Computed values

[HSE06 ΔSCF on r2SCAN geometries] α-Al2O3 (space group R-3c), Cl on O's site next to F on O's site, charge 0, atom: Cl with 4 Al at 2.18 to 2.34 Å, 9 O at 2.65 to 2.81 Å and 1 F at 2.67 Å, part of the defect (remark: such values missed their lab check, which had only other elements): Cl 2p BE shift referenced to the chlorine-on-oxygen defect with charge +1 = -0.55 eV
[harmonic transition-state theory on optB88-vdW//rev-vdW-DF2] surface step SiF(ads) → F(ads) + Si(ads) on NbSi2(10-12) with Si termination (remark: the same calculation in rev-vdW-DF2 missed its lab check on barriers; the surface itself rearranges): log10 k_fwd (s⁻¹) at 200 °C = -0.2, log10 k_fwd (s⁻¹) at 300 °C = 2.0, log10 k_fwd (s⁻¹) at 400 °C = 3.6, log10(k_rev/s⁻¹) at 300 °C, per site at unit coverages = 4.0
[ωB97M-V//PBE0-D3(BJ)] the gas-phase reaction ZnCl(NHiPr) → ZnHCl + HN=CMe2 (remark: not checked against measurements): ΔrH(298 K) = 78.4 kJ/mol, reaction free energy at 298 K and 1 bar = 33 kJ/mol, reaction free energy at 500 K and 1 bar = 1 kJ/mol, reaction free energy at 700 K and 1 bar = -32 kJ/mol
[harmonic transition-state theory on r2SCAN+rVV10//rev-vdW-DF2] reaction Mo(CH2CHCH2)Cp(CO)2* → Mo(CH2CHCH2)Cp(CO)* + CO* on Mo(110) precovered with 1.7 (Cp) per nm², 1.75 nm² cell (remark: the same calculation in rev-vdW-DF2 missed its lab check on clean surfaces' barriers; may be too fast, as any rise to the separated fragments isn't counted): log10(sr) at 300 °C, with sr the reactive sticking coefficient without blocking by the layer = 0.0
[rev-vdW-DF2] CH2C adsorbed on Al/Sc-terminated Al3Sc(111) (remark: this method missed its lab check): ΔEf [CH4(g)/H2(g) reference] = 2.33 eV
[RPBE] the fcc Cu(111) / C49 ZrSi2(001) junction, listed from the bottom up, matched at 19:4 surface cells, strained by up to 2.4%, each crystal's close-packed rows turned from the last one's by 1° (remark: the same calculation in r2SCAN missed its lab check; an idealized interface): interfacial work of adhesion, ZrSi2 overlayer on Cu = 1.75 J m-2
[r²SCAN] amorphous InGaZnO4, O atom (bonded to 2 In, 1 Ga and 1 Zn at 1.85 to 2.24 Å), defect-free, quenched sample 6 (remark: such values missed their lab check; a learned potential made the glass): nuclear quadrupole coupling constant C_Q of ¹⁷O = 3.76 MHz, η (EFG) = 0.77
[B2GP-PLYP-D3(BJ)//ωB97X-D3(BJ)] gaseous OsO2Cl, name: chlorodioxoosmium (remark: not checked against measurements): vertical IE = 9.74 eV, adiabatic IP = 9.65 eV, vertical electron affinity = 2.43 eV, adiabatic electron affinity = 2.66 eV, VDE of the anion = 2.79 eV